{"formula": "V₂Ru₂PtAu₃", "sg": "Fmmm", "xc": "r2SCAN", "remark": "doubtful", "DOS near EF (about ±0.4 eV) [states/eV per atom]": 0.688, "spin polarization near the Fermi level [%]": 71.32, "highest Γ-point phonon frequency of the simulation cell [1/cm]": 225.4, "maximum local spin moment [μB]": 1.891}
{"formula": "Sr3Ca3Pt3AgAu2", "sg": "C2", "xc": "AM05", "DOS near EF (about ±0.4 eV) [states/eV per atom]": 0.386, "SrCaPtAu–SrCaPtAg mixing energy (Amm2 endmembers as reference) [meV atom⁻¹]": -1.373}
{"formula": "Sr₂GaSi", "sg": "C2", "xc": "HSE06", "DOS near EF (about ±0.4 eV) [states/eV per atom]": 0.329}
{"formula": "Fe6Ga3Al2V", "sg": "Immm", "xc": "TASK", "remark": "doubtful", "DOS near EF (about ±0.4 eV) [states/eV per atom]": 0.863, "spin polarization near the Fermi level [%]": -64.33, "maximum local spin moment [μB]": 2.390}
{"formula": "Pt4Se7S", "sg": "P3m1", "xc": "rVV10", "DOS near EF (about ±0.4 eV) [states/eV per atom]": 0.283, "polycrystalline shear modulus in the Voigt-Reuss-Hill approximation [GPa]": 31.37, "VRH-averaged elastic modulus E [GPa]": 78.67, "highest Γ-point phonon frequency of the simulation cell [1/cm]": 276.6, "PtS₂–PtSe₂ mixing energy (P3̄m1 endmembers as reference) [meV atom⁻¹]": 3.981, "Poisson's ratio (Hill)": 0.254}
{"formula": "θ-TaN", "sg": "P-6m2", "xc": "SOGGA", "DOS near EF (about ±0.4 eV) [states/eV per atom]": 0.061}
{"formula": "CoGe₂", "sg": "Cmce", "xc": "LDA", "DOS near EF (about ±0.4 eV) [states/eV per atom]": 0.460}
{"formula": "Mg2ScTi3C2Sn2", "sg": "Fmmm", "xc": "r2SCAN", "DOS near EF (about ±0.4 eV) [states/eV per atom]": 0.625, "highest Γ-point phonon frequency of the simulation cell [1/cm]": 616.6, "MgSc₂CSn–MgTi₂CSn mixing energy (P4/mmm endmembers as reference) [meV atom⁻¹]": 16.95}
{"formula": "ordered BaPdSi₁.₅Ge₁.₅", "sg": "C2", "xc": "BLYP", "DOS near EF (about ±0.4 eV) [states/eV per atom]": 0.398, "BaPdSi₃–BaPdGe₃ mixing energy (I4mm endmembers as reference) [meV atom⁻¹]": 8.770}
{"formula": "CoPdNi4", "sg": "P2/m", "xc": "rMS-RPBEl", "DOS near EF (about ±0.4 eV) [states/eV per atom]": 1.012, "spin polarization near the Fermi level [%]": -69.99, "maximum local spin moment [μB]": 2.046}
{"formula": "RuGe", "sg": "Pnma", "xc": "OFR2", "DOS near EF (about ±0.4 eV) [states/eV per atom]": 0.787}
{"formula": "GaBNSb", "sg": "Cm", "xc": "PBEsol", "DOS near EF (about ±0.4 eV) [states/eV per atom]": 0.159}
{"formula": "Cr₃WSb₈", "sg": "P422", "case": "-1.2% biaxial strain in the (110) plane", "xc": "optPBE-vdW", "DOS near EF (about ±0.4 eV) [states/eV per atom]": 0.651, "spin polarization near the Fermi level [%]": 30.25, "maximum local spin moment [μB]": 2.942, "strain energy per atom [meV atom⁻¹]": 3.494, "average of the two in-plane principal stresses (tension taken as positive) [GPa]": -2.166}
{"formula": "tetragonal MnN", "xc": "PBEsol", "DOS near EF (about ±0.4 eV) [states/eV per atom]": 0.539, "maximum local spin moment [μB]": 2.767, "observed": "MnN (θ, tetragonally distorted rocksalt, I4/mmm): ordered moment = 3.3 μB (for Mn, 298 K, neutron powder diffraction)"}
{"formula": "CuAl₅", "sg": "I4/mcm", "xc": "HSE06", "DOS near EF (about ±0.4 eV) [states/eV per atom]": 0.298}
{"formula": "W3SnSe4Te4", "sg": "Pmm2", "xc": "HSEsol", "DOS near EF (about ±0.4 eV) [states/eV per atom]": 0.192}
{"formula": "Pd3Zn", "sg": "R-3m", "xc": "PBEsol", "DOS near EF (about ±0.4 eV) [states/eV per atom]": 0.871}
{"formula": "GdIr2Si2", "sg": "I4/mmm", "case": "+1% biaxial strain in the (001) plane", "xc": "MGGAC", "DOS near EF (about ±0.4 eV) [states/eV per atom]": 0.294, "maximum local spin moment [μB]": 6.888}
{"formula": "ordered Pd₃In₁.₅Ga₀.₅Hf", "sg": "Cmmm", "xc": "PBEsol", "DOS near EF (about ±0.4 eV) [states/eV per atom]": 0.374}
{"formula": "TiNb₃Si₈", "sg": "Cm", "xc": "LAK", "DOS near EF (about ±0.4 eV) [states/eV per atom]": 0.387}
{"formula": "PtCu₂Al", "sg": "P4/mmm", "xc": "BEEF-vdW", "DOS near EF (about ±0.4 eV) [states/eV per atom]": 0.362}
{"formula": "ordered Sr₂Ir₂Al₀.₅Ga₀.₅Si", "sg": "I4mm", "xc": "HSE06", "DOS near EF (about ±0.4 eV) [states/eV per atom]": 0.411, "polycrystalline shear modulus in the Voigt-Reuss-Hill approximation [GPa]": 37.92, "VRH-averaged elastic modulus E [GPa]": 88.45, "highest Γ-point phonon frequency of the simulation cell [1/cm]": 384.1, "Sr₂Ir₂GaSi–Sr₂Ir₂AlSi mixing energy (P4mm endmembers as reference) [meV atom⁻¹]": -0.468, "Poisson's ratio (Hill)": 0.166}
{"formula": "CuAlSeS", "sg": "Cm", "xc": "MS-B86bl", "DOS near EF (about ±0.4 eV) [states/eV per atom]": 0.108}
{"formula": "Ba₂Zn₂GePb", "sg": "Amm2", "xc": "r2SCAN", "DOS near EF (about ±0.4 eV) [states/eV per atom]": 0.317, "highest Γ-point phonon frequency of the simulation cell [1/cm]": 181.9}